Computed values

## hexagonal SnBaGe (P63/mmc)
r2SCAN meta-GGA results
interband ε2 (0.5 eV): 16
interband ε2 (0.75 eV): 13
interband ε2 (1 eV): 13
interband ε2 (1.25 eV): 13
interband ε2 (1.5 eV): 15
interband ε2 (2 eV): 18

## tetragonal Cu3Pt12Pd (P4/mmm)
r2SCAN meta-GGA results
interband ε2 (3 eV): 10
interband ε2 (5 eV): 4.4